In₄GaAlP₆ (P1), Mg at the In position (site 1 of 4), 1 in 16 by PBEsol -> substitution energy 0.2 eV
Al₂CS (P3m1) by PBEsol -> bulk modulus 97 GPa